ordered CaHf0.5Zr0.5O3 [P21/c]; r2SCAN shifted to the HSE06 gap; refractive index n (λ → ∞) 1.97; electronic dielectric constant 3.89; RI at 589 nm 2.01; long-wavelength Δn 0.016; birefringence at 589 nm 0.017; Abbe value 41
Mn3TeO6 [R-3]; r2SCAN+U shifted to the HSE06 gap; refractive index n (λ → ∞) 1.93; electronic dielectric constant 3.74; RI at 589 nm 1.98; long-wavelength Δn 0.005; birefringence at 589 nm 0.004; direct absorption edge (α = 1 μm⁻¹) 3.16 eV
PdSBr2 [P-1]; r2SCAN+rVV10 shifted to the HSE06 gap; refractive index n (λ → ∞) 2.63; electronic dielectric constant 6.93; RI at 589 nm 3.03; long-wavelength Δn 0.576; birefringence at 589 nm 0.738; direct absorption edge (α = 1 μm⁻¹) 2.39 eV
TlBr2 [Pnna]; r2SCAN+rVV10 shifted to the HSE06 gap; refractive index n (λ → ∞) 2.12; electronic dielectric constant 4.51; RI at 589 nm 2.29; long-wavelength Δn 0.013; birefringence at 589 nm 0.017; direct absorption edge (α = 1 μm⁻¹) 2.67 eV
FeSc2VO6 [P1]; r2SCAN+U shifted to the HSE06 gap; refractive index n (λ → ∞) 2.27; electronic dielectric constant 5.17; long-wavelength Δn 0.175; birefringence at 589 nm 1.228; direct absorption edge (α = 1 μm⁻¹) 1.86 eV; calculated E_onset − Eg 0.02 eV
K3TaPoSe3 [R3m]; r2SCAN+rVV10 shifted to the HSE06 gap; refractive index n (λ → ∞) 2.24; electronic dielectric constant 5.02; RI at 589 nm 2.47; long-wavelength Δn 0.036; birefringence at 589 nm 0.093; direct absorption edge (α = 1 μm⁻¹) 2.63 eV
Na3PaSn2Se6 [C2/m]; r2SCAN+rVV10 shifted to the HSE06 gap; refractive index n (λ → ∞) 2.78; electronic dielectric constant 7.70; RI at 589 nm 3.23; long-wavelength Δn 0.392; birefringence at 589 nm 0.713; direct absorption edge (α = 1 μm⁻¹) 2.11 eV
Ba2HoInS5 [Cmc21]; r2SCAN+rVV10 shifted to the HSE06 gap; refractive index n (λ → ∞) 2.31; electronic dielectric constant 5.35; RI at 589 nm 2.43; long-wavelength Δn 0.041; birefringence at 589 nm 0.052; direct absorption edge (α = 1 μm⁻¹) 2.84 eV
C15H12N4 [P-1]; r2SCAN+rVV10 shifted to the HSE06 gap; refractive index n (λ → ∞) 1.79; electronic dielectric constant 3.20; RI at 589 nm 1.84; long-wavelength Δn 0.499; birefringence at 589 nm 0.562; Abbe value 22
MgAl2O4 [R3m]; r2SCAN shifted to the HSE06 gap; refractive index n (λ → ∞) 1.67; electronic dielectric constant 2.78; RI at 589 nm 1.68; long-wavelength Δn 0.000; birefringence at 589 nm 0.000; Abbe value 78 [observed: MgAl2O4 (Fd-3m): electronic permittivity 3 (square of refractive index); MgAl2O4 (cubic spinel, Fd-3m): refractive index 1.72 (ceramic)]
Cs2NiF6 [Fm-3m]; r2SCAN+U shifted to the HSE06 gap; refractive index n (λ → ∞) 1.58; electronic dielectric constant 2.49; RI at 589 nm 1.61; Abbe value 29; direct absorption edge (α = 1 μm⁻¹) 4.79 eV; calculated E_onset − Eg 0.18 eV
Ba2FeV2O8(OH) [P21/m]; r2SCAN+U shifted to the HSE06 gap; refractive index n (λ → ∞) 1.99; electronic dielectric constant 3.97; RI at 589 nm 2.05; long-wavelength Δn 0.083; birefringence at 589 nm 0.092; Abbe value 25
Li2HgGeO4 [I-42m]; r2SCAN shifted to the HSE06 gap; refractive index n (λ → ∞) 1.93; electronic dielectric constant 3.74; RI at 589 nm 2.00; long-wavelength Δn 0.043; birefringence at 589 nm 0.046; direct absorption edge (α = 1 μm⁻¹) 3.12 eV
Cs4Sb2O5 [Cm]; r2SCAN+rVV10 shifted to the HSE06 gap; refractive index n (λ → ∞) 1.83; electronic dielectric constant 3.35; RI at 589 nm 1.89; long-wavelength Δn 0.056; birefringence at 589 nm 0.068; Abbe value 20
Cs3Ba2USe6 [C2/m]; r2SCAN+rVV10 shifted to the HSE06 gap; refractive index n (λ → ∞) 2.18; electronic dielectric constant 4.74; RI at 589 nm 2.36; long-wavelength Δn 0.048; birefringence at 589 nm 0.075; direct absorption edge (α = 1 μm⁻¹) 2.49 eV
AgAsF6 [R-3]; r2SCAN shifted to the HSE06 gap; refractive index n (λ → ∞) 1.49; electronic dielectric constant 2.21; RI at 589 nm 1.50; long-wavelength Δn 0.004; birefringence at 589 nm 0.005; Abbe value 65